Simulation summary

Q: What does LDA on rescaled PBEsol geometries give for the [-12-10] step on the (10-10) surface of Co [No. 194] (monolayer-high step on the unreconstructed (20-21) vicinal surface, 7.9 Å wide terraces with closely spaced top two planes, edge termination second lowest in PBEsol energy, with 6-fold coordinated Co as its least coordinated atom) (remark: the same calculation in r2SCAN+rVV10 missed its lab check)?
A: The E_step per period along the step is 738 meV and the step formation energy β per unit length is 303.7 meV/Å.

Task: estimate the DFT-PBEsol result for the [11-2]-oriented open step edge on the (111) face of NiSi2 (fluorite structure, unreconstructed, terraces terminated by a complete Si-Ni-Si trilayer, single-layer step, from vicinal (597) with terrace width 13.3 Å, third most stable edge termination in PBEsol at mid-range chemical potentials, lowest-coordinated atom 4-fold Ni, Si deficit of 1 per period relative to bulk plus terraces) (remark: the same calculation in r2SCAN+rVV10 missed its lab check).
Answer: step energy per repeat unit at the midpoint of the pure-element chemical potential limits 1384 meV, step energy per unit length at chemical potentials midway between the pure-element limits 209.6 meV/Å, nickel-rich step-edge formation energy per repeat (μ_Ni at its pure-element value) 1046 meV and silicon-rich step-edge formation energy per repeat (μ_Si at its pure-element value) 1722 meV